Simulation summary

| Formula | Symmetry | Case | Functional | Remark | Result | experiment |
|---|---|---|---|---|---|---|
| MoCu3 | P-6m2 | - | DFT (PBE) | - | calculated density 9.066 g cm⁻³; mean distance to the closest neighbouring atom 2.592 Å; unit-cell edge length a 2.642 Å; c-axis lattice parameter 8.686 Å; ⟨d⟩ from the Cu site to its 12 NNs 2.635 Å | - |
| MoReS3Te | P3m1 | - | DFT-LDA | doubtful: it includes the strain energy of another functional's geometry | ΔHf -0.6 eV/atom | - |
| fcc Au | - | - | DFT (PBE) | - | bulk modulus B0 130 GPa | bulk modulus 173.2 GPa (298 K, isothermal) |
| GaAlNAs | Pmm2 | on the lattice of GaAlNP | PET-MAD-S 1.6 (machine-learned potential) | - | Hill shear modulus 60.69 GPa; polycrystalline Young's modulus (Hill) 159.8 GPa; Voigt-Reuss-Hill Poisson ratio ν_VRH 0.316; polycrystalline longitudinal sound velocity 6.649 km s⁻¹; transverse sound velocity vt of the polycrystalline aggregate 3.447 km s⁻¹; Debye temperature from elastic constants 464.9 K | - |
| Ge₂SSe | - | 2D form | PET-MAD-S 1.6 (machine-learned potential) | doubtful: it relaxed to a cell whose proportions differ from the given one's by over 8% | wavenumber of the lowest-lying optical phonon at the Brillouin zone centre (negative if imaginary) 41.64 cm-1 | - |
| trigonal VSi₃C₄ | P3m1 | lattice parameters set to NbSi₃C₄ values | rev-vdW-DF2 | - | magnetization M 0.1 μ_B/atom | - |
| rhombohedral Ga₅As₃Sb₂ | R3m | +3.6% (11-20) biaxial strain | DFT (PBEsol) | - | unit-cell edge length a 4.234 Å; c-axis lattice parameter 52.37 Å; calculated density 5.152 g cm⁻³; mean distance to the closest neighbouring atom 2.544 Å; shortest As–neighbor distance in the first coordination shell 2.500 Å; longest As–neighbour distance in the first coordination sphere 2.586 Å | - |
| tetragonal AuCuFe₂P₂ | P-4m2 | - | MACE-MPA-0 (machine-learned potential) | - | ΔHf 0.1 eV/atom | - |